Simulation summary

- intermetallic InPb in R-3m, (11-20) slab, 10.5 Å film: PET-MAD-S 1.6 (machine-learned potential) surface energy γ 0.38 J m-2
- B33 ZrNi, (010) slab, 19.7 Å film: EAM (force field) surface energy γ 2.03 J m-2
- Cl1 F1 Li2 in P4/mmm, (110) slab, 7.1 Å film: r2SCAN+D3(BJ) surface energy γ 0.08 J m-2
- AuGaAl in R-3m, (11-20) surface, 4.3 Å film: PBE (remark: doubtful: it includes the strain energy of another functional's geometry) surface energy γ 0.87 J m-2